Relaxed structures from a DFT study of interstitial H in amorphous In-Ta oxide (In:Ta = 5:1)

They can include metastable forms and reference structures, such as a clean host or a free molecule. Learned potentials proposed many of the starting structures, and made any amorphous part.

A periodic cell (HIn50O100Ta10, charge +1), relaxed in r2SCAN:
161
Lattice="12.7483 0 0 0 12.7483 0 0 0 12.7483" pbc="T T T"
O 8.917 3.429 0.014
O 4.58 6.612 0.074
In 6.345 11.141 0.081
O 12.494 0.822 0.343
O 0.045 6.652 0.287
O 7.706 6.719 0.462
In 4.192 8.666 0.493
O 3.912 10.7 0.515
O 0.214 9.524 0.628
O 1.76 2.611 0.688
In 8.463 8.732 0.731
In 4.797 4.759 1.093
In 0.13 11.639 1.101
Ta 12.612 2.521 1.204
O 10.792 11.505 1.232
O 8.056 10.718 1.425
O 2.635 5.109 1.547
O 10.469 8.137 1.609
O 3.435 0.129 1.724
O 2.597 7.858 1.677
O 4.788 2.689 1.835
In 11.379 6.105 1.868
In 5.976 0.955 2.046
In 8.836 3.175 2.139
O 0.027 4.369 2.117
O 8.051 1.213 2.184
O 6.951 4.216 2.153
O 5.659 11.645 2.169
O 10.858 2.313 2.304
O 1.647 10.979 2.379
In 9.207 12.272 2.385
In 2.864 1.928 2.505
O 9.52 5.322 2.53
O 4.858 9.276 2.503
In 7.409 6.293 2.598
In 0.999 8.863 2.637
Ta 3.626 11.002 2.608
O 0.647 1.638 2.898
O 5.255 6.043 2.887
O 7.975 8.392 2.862
Ta 1.624 4.96 3.166
O 0.249 6.839 3.196
H 11.042 2.336 3.26
In 6.728 10.122 3.253
In 3.905 7.553 3.454
In 10.017 8.947 3.487
O 3.261 3.765 3.569
In 5.624 3.663 3.69
O 10.196 10.981 3.817
O 2.816 9.395 3.923
O 5.768 1.577 4.187
O 12.145 9.108 4.186
O 7.766 11.696 4.219
O 2.458 6.214 4.285
O 4.057 11.722 4.261
O 8.942 3.23 4.382
O 1.105 3.694 4.644
O 11.562 5.41 4.644
O 2.565 1.356 4.686
In 9.484 5.294 4.737
O 7.505 5.898 4.714
Ta 0.543 1.287 4.869
O 10.161 7.42 4.914
O 0.186 12.267 4.883
O 9.569 0.609 4.995
O 5.852 9.533 5.084
O 11.558 2.244 5.189
Ta 12.215 7.232 5.214
In 6.827 0.333 5.459
O 5.188 4.261 5.606
Ta 9.59 11.469 5.579
In 3.059 3.365 5.678
O 4.252 7.505 5.787
O 1.118 8.295 5.776
In 3.888 9.742 5.767
O 8.832 9.67 5.815
In 0.279 10.322 5.792
Ta 9.612 2.269 5.917
In 3.647 0.114 6.014
In 12.391 4.099 6.054
In 5.994 6.345 6.053
In 2.405 6.697 6.418
O 2.341 11.116 6.361
O 0.349 6.035 6.498
O 10.114 4.116 6.608
O 0.98 1.682 6.713
O 7.708 2.011 6.704
O 11.083 11.228 6.651
O 5.478 11.956 6.697
In 6.907 9.953 6.754
O 8.197 12.011 6.884
O 4.119 2.024 6.977
O 11.504 7.935 6.955
In 9.451 8.048 7.016
O 2.578 4.742 7.105
O 7.212 7.835 7.154
In 6.007 3.17 7.268
O 10.235 1.518 7.649
O 6.135 5.204 7.9
O 4.507 9.796 8.003
O 0.243 9.935 7.966
O 12.465 3.762 8.14
O 9.269 6.343 8.22
In 12.337 1.705 8.383
In 1.812 11.329 8.378
O 3.556 12.559 8.491
In 8.524 0.527 8.615
In 10.638 4.882 8.578
O 2.061 7.154 8.556
In 0.026 7.921 8.656
O 9.783 9.335 8.808
O 6.978 10.386 8.83
In 1.443 4.993 8.933
In 7.332 6.623 8.898
In 11.365 10.941 8.921
Ta 5.207 11.489 8.913
O 0.151 12.504 8.855
In 3.348 1.885 9
O 6.428 0.228 9.131
O 5.585 2.827 9.298
O 12.281 5.983 9.469
In 3.53 8.361 9.528
O 3.145 3.936 9.555
O 9.544 11.73 9.625
O 5.06 6.981 9.841
O 2.455 10.102 9.831
O 1.392 1.942 10.05
In 5.049 4.779 9.987
Ta 8.423 9.886 10.048
O 11.286 1.628 10.307
O 8.303 1.911 10.282
O 7.665 8.165 10.335
O 10.119 4.239 10.476
O 12.53 8.635 10.599
O 7.073 5.432 10.693
O 4.907 11.302 10.707
In 6.152 1.513 10.843
In 0.224 0.416 11.014
O 3.898 1.411 11.043
O 11.875 11.319 11.079
O 1.447 4.998 11.295
Ta 9.844 2.315 11.378
O 7.883 11.18 11.38
In 12.067 5.221 11.498
In 1.267 9.829 11.5
In 2.611 3.188 11.58
O 2.757 8.225 11.622
In 6.235 7.196 11.672
O 9.655 9.387 11.785
O 4.575 4.001 11.918
In 8.753 5.309 11.931
In 10.005 11.605 12.013
O 1.605 11.891 12.059
O 10.462 6.338 12.305
In 3.61 12.517 12.281
In 11.447 8.313 12.369
O 9.659 0.853 12.465
O 11.692 3.327 12.497
O 5.899 0.46 12.632
In 2.118 6.512 12.742
O 6.269 9.041 12.699

A periodic cell (HIn50O100Ta10, charge +1), relaxed in HSE06:
161
Lattice="12.7483 0 0 0 12.7483 0 0 0 12.7483" pbc="T T T"
O 8.974 3.466 0.004
In 2.037 6.521 0.028
O 4.648 6.638 0.095
In 6.347 11.137 0.114
O 12.691 6.586 0.342
O 12.552 0.818 0.362
O 7.744 6.718 0.456
In 4.202 8.656 0.486
O 3.984 10.701 0.485
O 0.198 9.497 0.62
O 1.78 2.632 0.7
In 8.443 8.734 0.74
In 4.768 4.777 1.097
In 0.119 11.61 1.07
Ta 12.641 2.523 1.209
O 10.788 11.522 1.271
O 8.05 10.721 1.452
O 2.641 5.137 1.551
O 10.454 8.07 1.597
O 3.424 0.117 1.693
O 2.597 7.864 1.66
O 4.804 2.694 1.847
In 6.016 0.967 2.032
In 11.443 6.076 2.028
In 8.865 3.173 2.126
O 8.088 1.205 2.161
O 6.987 4.203 2.177
O 0.076 4.354 2.17
O 5.657 11.667 2.202
O 10.891 2.343 2.298
O 1.667 10.959 2.317
In 2.88 1.907 2.503
O 9.54 5.331 2.522
O 4.863 9.29 2.493
In 9.205 12.252 2.452
In 7.415 6.282 2.583
In 1.021 8.876 2.645
Ta 3.638 11.019 2.59
O 0.68 1.654 2.907
O 5.267 6.039 2.869
O 7.967 8.392 2.866
Ta 1.677 4.94 3.191
O 0.297 6.868 3.237
H 11.063 2.344 3.253
In 6.728 10.13 3.273
In 3.928 7.555 3.432
In 10.034 8.922 3.446
O 3.257 3.749 3.563
In 5.658 3.634 3.684
O 2.819 9.377 3.893
O 10.116 10.917 3.873
O 5.81 1.568 4.157
O 12.156 9.12 4.18
O 2.508 6.213 4.275
O 3.98 11.726 4.258
O 7.747 11.702 4.254
O 8.999 3.235 4.359
O 11.521 5.468 4.586
O 2.576 1.378 4.698
O 1.124 3.704 4.686
In 9.46 5.302 4.744
O 7.493 5.894 4.7
Ta 0.547 1.284 4.879
O 10.151 7.476 4.95
O 0.193 12.266 4.869
O 9.601 0.597 4.976
O 5.802 9.604 5.085
O 11.579 2.239 5.183
Ta 12.21 7.273 5.224
In 6.795 0.334 5.48
O 5.201 4.222 5.592
Ta 9.504 11.445 5.638
In 3.066 3.377 5.693
In 3.832 9.759 5.725
O 4.273 7.505 5.771
O 1.107 8.328 5.793
In 0.234 10.35 5.814
Ta 9.59 2.241 5.894
In 3.592 0.124 6.04
In 12.331 4.122 5.992
O 8.722 9.699 5.997
In 5.968 6.269 6.052
O 0.369 6.028 6.408
In 2.408 6.724 6.389
O 2.316 11.105 6.385
O 7.698 2.084 6.644
O 10.131 4.121 6.576
O 11.04 11.207 6.65
O 0.988 1.598 6.721
O 5.429 12.048 6.709
In 6.753 9.744 6.841
O 8.208 12.16 6.896
O 4.092 2.046 7.013
O 11.517 7.902 6.987
O 2.632 4.791 7.094
In 9.469 8.059 7.065
O 7.194 7.716 7.154
In 5.987 3.15 7.298
O 10.234 1.552 7.642
O 6.123 5.17 7.911
O 4.588 9.797 7.949
O 0.207 9.949 7.986
O 12.491 3.749 8.074
O 9.288 6.324 8.209
In 12.333 1.702 8.365
In 1.795 11.319 8.401
O 2.057 7.163 8.527
O 3.523 12.558 8.487
In 8.558 0.544 8.649
In 10.665 4.868 8.555
In 0.037 7.932 8.681
O 6.998 10.42 8.817
In 1.453 4.993 8.879
In 7.363 6.554 8.904
O 9.796 9.325 8.86
Ta 5.226 11.531 8.863
O 0.142 12.502 8.876
In 3.335 1.875 9.034
In 11.351 10.951 8.951
O 6.444 0.251 9.123
O 5.581 2.831 9.334
O 12.325 5.956 9.416
In 3.528 8.316 9.536
O 3.12 3.934 9.556
O 9.529 11.72 9.628
O 2.449 10.032 9.793
O 5.042 6.957 9.861
In 5.028 4.773 10.01
O 1.399 1.929 10.084
Ta 8.418 9.894 10.065
O 11.301 1.634 10.295
O 8.309 1.904 10.303
O 7.633 8.177 10.282
O 10.141 4.192 10.431
O 12.55 8.622 10.621
O 4.864 11.354 10.637
O 7.079 5.431 10.702
In 6.148 1.483 10.842
In 0.209 0.413 11.02
O 3.904 1.419 11.064
O 11.837 11.341 11.106
O 1.433 5.03 11.318
Ta 9.864 2.326 11.364
O 7.867 11.185 11.391
In 12.053 5.233 11.469
In 1.286 9.796 11.5
In 2.581 3.211 11.58
O 2.746 8.195 11.641
In 6.261 7.2 11.665
O 9.627 9.413 11.812
O 4.519 4.039 11.931
In 8.784 5.33 11.911
O 10.431 6.473 11.905
O 1.608 11.849 12.016
In 9.983 11.607 12.057
In 3.604 12.499 12.25
O 9.703 0.866 12.444
In 11.417 8.295 12.362
O 11.737 3.347 12.508
O 5.916 0.449 12.633
O 6.291 9.043 12.692

A periodic cell (In50O100Ta10), relaxed in r2SCAN:
160
Lattice="12.7483 0 0 0 12.7483 0 0 0 12.7483" pbc="T T T"
O 8.924 3.41 0.018
O 4.609 6.609 0.07
In 6.382 11.134 0.093
O 12.526 0.805 0.335
O 0.074 6.648 0.284
O 7.74 6.709 0.463
In 4.222 8.662 0.487
O 3.96 10.697 0.514
O 0.245 9.522 0.618
O 1.781 2.571 0.673
In 8.495 8.729 0.73
In 4.816 4.752 1.098
In 0.171 11.644 1.089
O 10.831 11.474 1.217
Ta 12.438 2.482 1.298
O 8.097 10.718 1.431
O 2.658 5.117 1.54
O 10.497 8.138 1.6
O 3.509 0.122 1.739
O 2.622 7.857 1.666
O 4.823 2.691 1.846
In 11.403 6.1 1.861
In 5.977 0.935 2.064
O 0.034 4.359 2.126
O 8.05 1.19 2.207
O 10.824 2.237 2.157
In 8.909 3.134 2.172
O 7.013 4.194 2.181
O 5.697 11.619 2.182
In 2.844 1.94 2.423
O 1.689 10.976 2.366
In 9.271 12.301 2.351
O 9.558 5.319 2.546
O 4.888 9.258 2.504
In 7.451 6.272 2.6
In 1.022 8.864 2.627
Ta 3.666 10.988 2.608
O 0.679 1.624 2.904
O 5.285 6.029 2.881
O 8.008 8.382 2.859
Ta 1.644 4.923 3.154
O 0.245 6.866 3.186
In 6.768 10.11 3.263
In 3.919 7.531 3.443
In 10.05 8.953 3.478
O 3.265 3.756 3.554
In 5.666 3.637 3.69
O 10.21 10.992 3.801
O 2.84 9.378 3.915
O 5.784 1.559 4.207
O 12.172 9.126 4.188
O 2.45 6.201 4.273
O 4.091 11.689 4.27
O 7.78 11.677 4.258
O 8.944 3.236 4.42
O 2.601 1.348 4.671
O 1.121 3.669 4.653
In 9.524 5.287 4.744
O 11.609 5.412 4.656
O 7.547 5.918 4.722
Ta 0.575 1.294 4.865
O 10.197 7.419 4.9
O 0.219 12.271 4.884
O 9.586 0.604 5.004
O 5.878 9.501 5.084
Ta 12.247 7.238 5.205
O 11.609 2.228 5.31
In 6.872 0.344 5.481
O 5.213 4.254 5.597
Ta 9.606 11.464 5.571
In 3.085 3.337 5.669
O 4.268 7.484 5.773
O 1.148 8.294 5.772
In 3.912 9.731 5.759
O 8.859 9.657 5.801
In 0.303 10.327 5.793
Ta 9.69 2.266 5.908
In 3.678 0.113 6.003
In 6.024 6.345 6.046
In 12.434 4.113 6.076
In 2.426 6.678 6.412
O 2.369 11.108 6.356
O 0.366 6.053 6.522
O 10.144 4.137 6.617
O 11.106 11.223 6.642
O 1.063 1.659 6.721
O 7.742 1.991 6.734
In 6.935 9.962 6.744
O 5.511 11.946 6.698
O 11.526 7.951 6.943
O 8.236 11.993 6.903
O 4.163 2.017 6.979
In 9.474 8.044 7.01
O 2.585 4.718 7.095
O 7.234 7.837 7.156
In 6.047 3.165 7.265
O 10.254 1.525 7.67
O 6.162 5.204 7.89
O 4.531 9.785 7.996
O 0.27 9.93 7.963
O 12.5 3.757 8.155
O 9.297 6.353 8.232
In 12.38 1.698 8.374
In 1.836 11.334 8.371
O 3.585 12.553 8.487
In 8.552 0.546 8.618
In 10.657 4.875 8.585
O 2.092 7.143 8.552
In 0.05 7.909 8.643
O 9.807 9.337 8.799
O 7 10.375 8.826
In 1.474 4.985 8.948
In 7.354 6.619 8.897
In 11.388 10.945 8.909
Ta 5.232 11.483 8.911
O 0.174 12.497 8.851
In 3.376 1.885 8.999
O 6.453 0.217 9.139
O 5.623 2.828 9.298
O 12.299 5.976 9.473
In 3.559 8.357 9.521
O 3.174 3.927 9.569
O 9.568 11.728 9.63
O 5.087 6.974 9.842
O 2.476 10.093 9.813
O 1.42 1.935 10.029
In 5.074 4.768 10
Ta 8.444 9.884 10.04
O 11.308 1.615 10.302
O 8.327 1.911 10.296
O 7.691 8.161 10.335
O 10.116 4.228 10.467
O 12.56 8.617 10.591
O 7.099 5.428 10.693
O 4.929 11.282 10.701
In 6.186 1.514 10.849
In 0.258 0.434 11.029
O 3.938 1.402 11.031
O 11.924 11.309 11.065
O 1.485 5.01 11.28
Ta 9.882 2.307 11.399
O 7.907 11.162 11.38
In 12.101 5.196 11.505
In 1.285 9.833 11.481
In 2.616 3.169 11.618
O 2.788 8.23 11.616
In 6.268 7.188 11.675
O 9.689 9.376 11.777
O 4.605 3.989 11.927
In 8.78 5.286 11.936
In 10.051 11.587 11.994
O 1.65 11.882 12.046
O 10.492 6.321 12.31
In 3.647 12.52 12.285
In 11.479 8.298 12.362
O 9.663 0.82 12.451
O 11.713 3.324 12.457
O 5.922 0.447 12.636
In 2.145 6.512 12.73
O 6.305 9.032 12.705

A periodic cell (HIn50O100Ta10, charge -1), relaxed in r2SCAN:
161
Lattice="12.7483 0 0 0 12.7483 0 0 0 12.7483" pbc="T T T"
O 4.584 6.602 0.114
In 6.336 11.129 0.13
O 12.483 0.776 0.324
O 0.097 6.664 0.257
O 7.768 6.711 0.42
In 4.194 8.672 0.444
O 0.205 9.509 0.548
O 4.002 10.71 0.479
O 1.707 2.541 0.66
In 8.489 8.736 0.739
In 0.128 11.61 1.054
O 10.771 11.488 1.235
Ta 12.425 2.459 1.291
In 4.779 4.658 1.297
O 2.599 5.108 1.51
O 8.051 10.707 1.463
O 4.688 2.56 1.602
O 2.607 7.885 1.635
O 10.482 8.13 1.61
O 3.356 0.064 1.707
In 11.384 6.097 1.839
In 5.973 1.027 2.038
In 8.934 3.119 2.036
O 8.051 1.199 2.145
O 0.004 4.351 2.06
O 10.81 2.234 2.179
O 6.977 4.137 2.158
O 5.659 11.708 2.211
O 1.644 10.914 2.333
In 2.817 1.927 2.397
In 9.228 12.283 2.419
O 9.528 5.274 2.53
In 7.459 6.268 2.527
O 4.872 9.326 2.468
In 0.994 8.836 2.601
Ta 3.625 11.018 2.596
O 5.357 6.158 2.816
O 0.618 1.563 2.889
O 7.988 8.361 2.877
Ta 1.612 4.938 3.14
O 0.24 6.815 3.181
In 6.737 10.131 3.252
O 3.212 3.744 3.435
In 3.96 7.58 3.38
In 10.035 8.908 3.525
O 10.221 10.954 3.84
O 2.826 9.345 3.926
In 6.539 3.618 4.124
O 12.19 9.066 4.129
O 5.865 1.627 4.203
O 2.63 6.174 4.168
O 7.774 11.698 4.222
O 4.015 11.708 4.268
O 8.712 3.179 4.422
O 1.092 3.602 4.56
O 2.559 1.335 4.667
In 9.525 5.215 4.741
O 11.577 5.282 4.678
O 7.45 5.668 4.687
Ta 0.527 1.295 4.861
O 10.125 7.298 4.898
O 0.147 12.274 4.931
O 9.562 0.611 4.998
O 5.841 9.518 5.071
Ta 12.236 7.175 5.215
H 0.795 5.984 5.269
O 11.578 2.311 5.363
In 6.832 0.32 5.488
In 3.162 3.339 5.522
O 5.207 4.225 5.627
Ta 9.593 11.499 5.581
O 4.271 7.482 5.848
In 3.866 9.736 5.756
O 8.832 9.664 5.76
O 1.125 8.19 5.854
In 0.118 10.253 5.867
In 3.585 0.103 6.034
Ta 9.721 2.292 5.958
In 12.671 4.241 6.142
In 6.001 6.333 6.057
In 2.426 6.641 6.318
O 2.302 11.083 6.353
O 1.016 1.62 6.721
O 9.9 4.11 6.66
O 11.523 8.508 6.651
In 6.921 9.926 6.734
O 11.037 11.323 6.731
O 5.443 11.957 6.676
O 7.668 1.952 6.755
O 2.11 4.651 6.886
O 8.169 11.947 6.888
O 4.102 2.054 6.976
In 9.528 8.08 6.971
O 12.161 6.203 7.051
O 7.241 7.804 7.099
In 6.016 3.139 7.356
O 10.193 1.465 7.642
O 6.17 5.203 7.898
O 4.512 9.775 7.966
O 0.272 9.949 8.038
O 12.452 3.723 8.171
In 12.34 1.674 8.339
O 9.343 6.48 8.285
In 1.812 11.338 8.37
In 10.735 5.001 8.508
O 2.05 7.079 8.466
In 12.699 7.859 8.5
O 3.545 12.572 8.464
In 8.489 0.507 8.594
O 9.771 9.341 8.817
O 6.965 10.369 8.82
In 7.363 6.634 8.881
Ta 5.192 11.472 8.884
O 0.165 12.506 8.895
In 3.319 1.903 8.999
In 1.423 4.979 9.024
In 11.374 10.916 8.984
O 6.404 0.216 9.109
O 5.594 2.837 9.363
O 3.194 3.987 9.419
In 3.504 8.319 9.468
O 12.336 5.965 9.64
O 9.525 11.726 9.641
O 5.053 6.98 9.84
O 2.497 10.088 9.794
O 1.415 1.985 10.06
In 5.049 4.786 10.051
Ta 8.409 9.884 10.051
O 11.291 1.616 10.245
O 8.295 1.898 10.24
O 7.645 8.165 10.334
O 10.082 4.243 10.383
O 12.463 8.665 10.471
O 7.08 5.445 10.668
O 4.885 11.302 10.667
In 6.178 1.478 10.846
In 0.241 0.461 11.029
O 3.916 1.416 11.027
O 11.873 11.34 11.103
Ta 9.864 2.336 11.311
O 1.528 4.955 11.308
In 1.236 9.81 11.41
O 7.871 11.155 11.406
In 12.131 5.145 11.569
O 2.748 8.212 11.569
In 2.65 3.158 11.668
In 6.231 7.168 11.696
In 8.794 5.308 11.845
O 9.664 9.37 11.779
O 4.545 4.077 11.971
In 9.996 11.617 12.016
O 1.627 11.861 11.997
In 11.464 8.27 12.304
In 3.612 12.522 12.267
O 9.658 0.871 12.396
O 11.66 3.275 12.432
O 10.505 6.277 12.361
O 5.904 0.426 12.613
O 8.877 3.43 12.681
In 2.187 6.492 12.712
O 6.302 9.023 12.71

A periodic cell (HIn50O100Ta10, charge -1), relaxed in HSE06:
161
Lattice="12.7483 0 0 0 12.7483 0 0 0 12.7483" pbc="T T T"
O 4.599 6.621 0.113
In 6.343 11.128 0.153
O 12.535 0.773 0.332
O 0.099 6.666 0.255
O 7.777 6.713 0.419
In 4.204 8.676 0.443
O 0.194 9.506 0.531
O 4.038 10.715 0.466
O 1.725 2.57 0.673
In 8.481 8.732 0.744
In 0.121 11.593 1.029
O 10.763 11.508 1.236
Ta 12.449 2.468 1.282
In 4.762 4.663 1.302
O 2.603 5.134 1.531
O 8.037 10.693 1.478
O 2.611 7.901 1.627
O 10.476 8.125 1.6
O 3.343 0.061 1.683
O 4.711 2.571 1.652
In 11.394 6.101 1.833
In 6 1.032 2.034
In 8.948 3.116 2.028
O 8.079 1.185 2.127
O 0.016 4.362 2.065
O 10.834 2.275 2.152
O 7.009 4.133 2.179
O 5.654 11.721 2.226
O 1.651 10.899 2.297
In 2.827 1.924 2.392
In 9.213 12.251 2.437
O 9.546 5.287 2.534
In 7.464 6.259 2.527
O 4.874 9.336 2.467
In 1.004 8.838 2.606
Ta 3.627 11.03 2.584
O 5.362 6.161 2.79
O 0.631 1.589 2.893
O 7.988 8.358 2.879
Ta 1.608 4.939 3.153
O 0.225 6.83 3.182
In 6.73 10.13 3.265
O 3.178 3.737 3.445
In 3.96 7.574 3.358
In 10.048 8.885 3.507
O 2.834 9.335 3.913
O 10.176 10.915 3.858
In 6.574 3.6 4.135
O 12.201 9.073 4.135
O 5.917 1.618 4.189
O 2.627 6.187 4.157
O 7.763 11.693 4.232
O 3.967 11.717 4.256
O 8.737 3.184 4.418
O 1.08 3.613 4.582
O 2.554 1.351 4.689
In 9.531 5.22 4.737
O 11.572 5.303 4.704
O 7.454 5.66 4.688
Ta 0.52 1.307 4.861
O 10.128 7.312 4.901
O 0.151 12.288 4.932
O 9.555 0.599 5.016
O 5.819 9.574 5.088
H 0.797 5.989 5.249
Ta 12.238 7.185 5.223
O 11.566 2.305 5.354
In 6.826 0.317 5.501
In 3.157 3.344 5.533
O 5.224 4.196 5.622
Ta 9.547 11.484 5.597
In 3.843 9.739 5.737
O 4.285 7.465 5.836
O 8.79 9.664 5.835
O 1.122 8.194 5.865
In 0.09 10.263 5.872
In 3.555 0.107 6.042
Ta 9.717 2.29 5.953
In 12.666 4.253 6.149
In 5.994 6.29 6.065
In 2.427 6.653 6.304
O 2.296 11.075 6.364
O 0.984 1.619 6.718
O 7.655 1.976 6.742
O 9.913 4.102 6.659
O 11.523 8.499 6.659
O 11.01 11.314 6.719
O 5.408 12.022 6.681
In 6.879 9.844 6.775
O 2.126 4.674 6.879
O 8.15 11.976 6.893
O 4.08 2.071 7.001
In 9.537 8.082 6.989
O 12.192 6.213 7.057
O 7.229 7.754 7.104
In 6.001 3.127 7.375
O 10.185 1.468 7.64
O 6.174 5.185 7.903
O 4.543 9.782 7.94
O 0.24 9.965 8.036
O 12.463 3.72 8.163
In 12.316 1.671 8.322
O 9.353 6.47 8.273
In 1.797 11.33 8.374
In 10.749 4.999 8.509
O 2.057 7.081 8.46
In 12.719 7.865 8.499
O 3.517 12.574 8.459
In 8.492 0.509 8.594
O 9.769 9.336 8.839
O 6.964 10.376 8.82
Ta 5.189 11.491 8.845
In 7.382 6.6 8.881
O 0.162 12.513 8.893
In 3.317 1.897 9.023
In 1.437 4.987 9.012
In 11.357 10.932 8.983
O 6.41 0.219 9.105
O 5.605 2.843 9.389
O 3.191 3.982 9.424
In 3.511 8.296 9.473
O 12.351 5.95 9.636
O 9.504 11.716 9.627
O 2.469 10.031 9.752
O 5.038 6.957 9.857
O 1.438 1.971 10.101
In 5.043 4.776 10.078
Ta 8.404 9.882 10.055
O 11.306 1.635 10.232
O 8.304 1.885 10.245
O 7.629 8.166 10.305
O 10.068 4.242 10.367
O 12.472 8.649 10.475
O 4.838 11.33 10.613
O 7.086 5.454 10.679
In 6.181 1.449 10.838
In 0.231 0.456 11.023
O 3.93 1.415 11.042
O 11.842 11.358 11.092
Ta 9.875 2.346 11.294
O 1.544 4.973 11.31
In 1.248 9.781 11.403
O 7.876 11.143 11.42
In 12.156 5.154 11.568
O 2.757 8.213 11.578
In 2.636 3.16 11.664
In 6.239 7.172 11.693
In 8.805 5.308 11.849
O 9.652 9.36 11.786
O 4.51 4.094 11.99
In 9.985 11.618 12.022
O 1.625 11.831 11.957
In 3.603 12.502 12.241
O 10.519 6.273 12.34
In 11.458 8.266 12.295
O 9.695 0.878 12.364
O 11.699 3.283 12.417
O 5.923 0.416 12.609
O 8.906 3.436 12.676
In 2.19 6.497 12.722
O 6.306 9.027 12.698

A periodic cell (HIn50O100Ta10, charge +1), relaxed in r2SCAN:
161
Lattice="12.7483 0 0 0 12.7483 0 0 0 12.7483" pbc="T T T"
In 6.319 11.129 0.129
O 12.487 0.815 0.244
O 4.585 6.601 0.184
O 0.09 6.71 0.251
H 10.215 1.066 0.532
O 7.741 6.722 0.486
In 4.201 8.661 0.538
O 3.943 10.698 0.511
O 1.71 2.593 0.622
O 0.167 9.559 0.604
In 8.462 8.748 0.747
In 0.108 11.674 1.087
Ta 12.454 2.518 1.179
O 10.734 11.616 1.202
In 4.759 4.666 1.339
O 2.571 5.128 1.503
O 8.02 10.698 1.47
O 4.71 2.564 1.612
O 10.454 8.159 1.598
O 3.323 0.073 1.717
O 2.559 7.873 1.692
In 11.364 6.142 1.795
O 10.79 2.167 1.976
In 8.941 3.141 2.044
O 12.693 4.366 2.042
In 5.967 1.012 2.054
O 8.049 1.208 2.123
O 6.994 4.181 2.168
O 5.634 11.695 2.202
In 2.831 1.959 2.364
O 1.591 10.945 2.384
O 4.819 9.306 2.527
In 9.147 12.241 2.464
O 9.579 5.273 2.561
In 7.404 6.298 2.598
In 0.941 8.853 2.628
Ta 3.585 11.02 2.61
O 0.609 1.58 2.807
O 5.291 6.15 2.916
O 7.967 8.366 2.898
Ta 1.557 4.933 3.108
O 0.14 6.837 3.197
In 6.683 10.109 3.261
O 3.222 3.795 3.405
In 3.846 7.539 3.464
In 10 8.9 3.53
O 10.216 10.952 3.81
O 2.776 9.377 3.945
In 6.605 3.599 4.13
O 5.887 1.619 4.211
O 12.125 9.092 4.229
O 7.752 11.659 4.227
O 2.354 6.173 4.293
O 4.028 11.709 4.273
O 8.76 3.178 4.391
O 1.074 3.583 4.46
O 2.569 1.356 4.665
In 9.606 5.217 4.736
O 7.511 5.682 4.714
Ta 0.544 1.343 4.76
O 11.706 5.333 4.904
O 10.172 7.317 4.894
O 0.194 12.322 4.897
O 9.515 0.578 5.018
O 5.829 9.485 5.094
O 11.542 2.31 5.227
Ta 12.239 7.214 5.279
In 6.859 0.315 5.499
In 3.277 3.332 5.468
O 5.286 4.206 5.619
Ta 9.602 11.452 5.565
O 8.843 9.624 5.748
O 4.23 7.438 5.794
O 1.13 8.271 5.795
In 3.863 9.72 5.765
In 0.273 10.338 5.774
Ta 9.761 2.273 5.923
In 3.63 0.104 6.02
In 6 6.324 6.047
In 0.113 4.091 6.195
O 2.316 11.107 6.349
In 2.404 6.633 6.431
O 0.912 1.832 6.643
O 9.899 4.114 6.636
In 6.915 9.952 6.734
O 11.084 11.227 6.65
O 5.472 11.931 6.687
O 7.683 1.931 6.776
O 0.311 6.143 6.768
O 2.31 4.545 6.884
O 11.465 8.018 6.93
O 8.192 11.899 6.893
O 4.15 2.022 6.968
In 9.426 8.049 7.013
O 7.196 7.815 7.128
In 6.042 3.136 7.376
O 10.23 1.475 7.622
O 6.116 5.207 7.92
O 0.234 9.917 7.947
O 4.476 9.775 7.982
O 12.412 3.767 8.21
In 12.368 1.69 8.344
O 9.261 6.411 8.285
In 1.8 11.299 8.368
O 3.527 12.558 8.448
In 10.659 4.962 8.477
In 8.48 0.5 8.558
O 2.135 7.085 8.568
In 0.066 7.893 8.603
O 9.728 9.354 8.799
O 6.937 10.36 8.833
O 0.143 12.486 8.819
In 7.293 6.642 8.919
In 11.346 10.918 8.916
Ta 5.177 11.474 8.887
In 3.309 1.891 8.969
In 1.445 4.987 8.989
O 6.396 0.215 9.116
O 5.618 2.842 9.386
O 3.178 3.952 9.481
O 12.27 5.996 9.505
In 3.559 8.355 9.533
O 9.518 11.74 9.632
O 2.432 10.057 9.802
O 5.078 6.981 9.878
O 1.363 1.954 9.959
In 5.05 4.778 10.071
Ta 8.381 9.886 10.053
O 11.259 1.61 10.238
O 8.32 1.835 10.275
O 10.001 4.239 10.336
O 7.638 8.168 10.37
O 12.534 8.64 10.552
O 7.076 5.442 10.717
O 4.853 11.3 10.671
In 6.123 1.457 10.85
In 0.249 0.415 10.975
O 3.863 1.415 11.017
O 11.859 11.328 11.046
Ta 9.864 2.481 11.167
O 1.513 5.022 11.256
O 7.867 11.181 11.408
In 12.16 5.262 11.517
In 1.275 9.812 11.496
In 2.65 3.196 11.622
O 2.796 8.242 11.628
In 6.208 7.167 11.739
O 9.647 9.387 11.782
In 8.746 5.346 11.937
O 4.527 4.1 11.995
In 9.992 11.607 11.969
O 1.611 11.868 12.019
O 11.706 3.352 12.331
O 10.495 6.3 12.31
In 11.445 8.335 12.326
In 3.598 12.522 12.286
O 9.719 0.925 12.447
O 5.867 0.421 12.616
O 8.928 3.432 12.67
In 2.192 6.518 12.72
O 6.288 9.029 12.737
